Compound  System  Functional  Remark  Ru 3d5/2 binding energy (referenced to the Fermi level, calibrated to one measured line) [eV]
bare, unpassivated (110) RuAl  surface Ru atom (bonded to 6 Al and 4 Ru, and to Cl and Al of the adsorbate; 0.1 Å above the adsorbate-free surface's top heavy atom) beside reacted AlCl3 (split into AlCl2 (on Ru) and Cl (on Al and Ru)), coverage 1.00 per nm²  PBEsol ΔSCF on r²SCAN+rVV10 geometries  its lab check passed, but had no case like this; its calibration, in a metal, may not carry over; other products may be lower  278.80